First-principles data

At the DFT (PBE) level, TaOs3 (P63/mmc) shows an enthalpy of formation of -0.11 eV/atom. At the r2SCAN meta-GGA level, rhombohedral Cs2NiGeBr6 (R3m) shows a volume of 33.0 A^3/atom. At the r2SCAN+rVV10 level, Tl3HgNbO5 (Cm) shows an enthalpy of formation of -1.43 eV/atom. According to r2SCAN meta-GGA, rhombohedral LaCeAl2O6 (R32) has an enthalpy of formation of -3.59 eV/atom. According to r2SCAN+rVV10, cubic cesium tetrathioantimonate (Cs3SbS4) (I-43m) has an enthalpy of formation of -1.08 eV/atom. According to DFT (PBE), tetragonal Ni8As (I4/mmm) has a modulus of rigidity (G) of 71 GPa and a tensile modulus of 190 GPa. According to DD-r2SCANH, Na2LiPO4 (Pna21) has a calculated E_g of 9.22 eV. According to r2SCAN meta-GGA, Y2Hf2O7 (Cc) has a calculated density of 7.50 g cm⁻³ and a cohesive energy (E_coh) of 7.57 eV/atom.